CuZn (110)/molybdenum disilicide-structured MoSi2 (101)
functional: r2SCAN+rVV10
work of separation: 2.98 J/m²
work of adhesion W_ad (at most 2γ_metal): 2.98 J/m²
Young's contact angle: 32 degrees
vertical distance across the interface: 1.82 angstrom

In (101)/ZrO2-ended cubic perovskite-structured BaZrO3 (001)
functional: r2SCAN+rVV10 with HSE06 band edges
barrier height Φ_Bn: 1.31 eV